Calculated properties

At the sX-LDA level, the ordered Sc$_{0.5}$Ga$_{0.5}$N (10-10) surface in R-3m (5.4 Å film) shows an ionization potential of 4.1 eV.
At the HISS level, the Cs$_{2}$MnBr$_{6}$ (110) surface in Fm-3m (11.2 Å film) shows an ionization potential of 7.5 eV.
At the r2SCAN meta-GGA level, the CdZn$_{2}$S$_{3}$ (100) surface in Imm2 (7.7 Å film) shows an ionization potential of 6.3 eV.
According to DFT (PBEsol), the K$_{2}$HgGeSe$_{4}$ (100) surface in I-42m (7.9 Å film) has an ionization potential of 5.6 eV.
According to r2SCAN meta-GGA, the InSbSe$_{3}$ (100) surface in Pnma (10.1 Å film) has an ionization potential of 5.8 eV.
At the HLE16 level, the BaMoO$_{4}$ (001) surface in P2$_{1}$/m (22.4 Å film) shows an ionization potential of 7.0 eV.
At the rSCAN level, a nanosheet of AlB$_{3}$N$_{2}$P$_{2}$ in Cm (1 layer) (remark: doubtful) shows an ionization potential of 5.6 eV.
According to HSEsol, a nanosheet of InClBr$_{2}$ in C2 (2 layers) has an ionization potential of 8.3 eV.
At the WC level, the Y$_{3}$PSb$_{2}$ (100) surface in I4/mmm (4.2 Å film) shows an ionization potential of 3.9 eV.
At the DFT (PBEsol) level, the LaZnPS (11-20) surface in R-3m (4.3 Å film) shows an ionization potential of 4.7 eV.
According to vdW-DF-cx, the SrVZnF$_{6}$ (11-20) surface in P312 (10.8 Å film) has an ionization potential of 3.0 eV.
According to r2SCAN+D3(BJ), the (100) surface of Ga2O3 in Pbcn (3.7 Å film) has an ionization potential of 6.8 eV.